{"compound": "CoSn2", "space_group": "C2/m", "system": "(10-1) surface", "method": "r²SCAN", "surface energy [J/m2]": 1.0}
{"compound": "nickel tellurite(001)", "space_group": "Pnma", "method": "r²SCAN+U", "surface energy [J/m2]": 0.4}